Simulation summary

r2SCAN+DMFT on the frontier bands at 600 K, paramagnetic run on cubic MoBaO3, bands: r2scan, kelvin: 600 finished: paramagnetic DMFT energy gap in a low-energy model of the frontier bands = 0.0 eV